Calculated properties

Task: estimate the HISS result for an N vacancy near the interface of Si3N4 on the polar faces of Al0.25Ga0.75N (amorphous Si3N4 on Al0.25Ga0.75N(000-1) (N face), interface no. 2, 4.0 Å from the interface into the Si3N4, site with 3 Si nearest neighbours) (remark: one site in one model; a metastable level in HSE06; not converged with the cell's size; the same calculation in HSE06 missed its lab check).
Answer: +3/+2 trap level above the Al0.25Ga0.75N valence band edge 3.00 eV

Task: estimate the HISS result for oxygen vacancy near the interface of (0001)-oriented Al0.25Ga0.75N with Al2O3 (amorphous Al2O3 on Al0.25Ga0.75N(0001) (Ga face), interface no. 1, 2.7 Å from the interface into the Al2O3, site with 4 Al nearest neighbours) (remark: one site in one model; includes a wider rearrangement of the stack; not converged with the cell's size; a lower structure may be missing; the same calculation in HSE06 missed its lab check).
Answer: +2/0 trap level above the Al0.25Ga0.75N valence band edge 3.90 eV